Simulation summary

Crystal  Space group  Case  Theory  Result
Sr4RhTaO8  Cmmm  substitutional F impurity at the O site, crystallographic site 4i, (x, y, z) = (0, 0.16, 0)  r²SCAN with HSE06 band edges  emission linewidth at room temperature for hole capture by the 0 charge state 0.70 eV
NbTe4(110) surface  P4/mcc  Te termination above Te and Nb  r²SCAN+rVV10  vacuum work function 4.00 eV
tetragonal LaOF(101) surface  P4/nmm  OF termination above La  r2SCAN  position of filled surface states above the valence band edge 0.18 eV; direction-averaged surface stress (tensile positive) 1.7 N/m
AgMg2AlTe4  I-42m  vacant Al site  r²SCAN+rVV10 with HSE06 band edges  number of unpaired electrons in the +2 charge state 1; number of unpaired electrons in the +1 charge state 0.00; number of unpaired electrons in the 0 charge state 1; number of unpaired electrons in the -1 charge state 2; number of unpaired electrons in the -2 charge state 1; number of unpaired electrons in the -3 charge state 0.00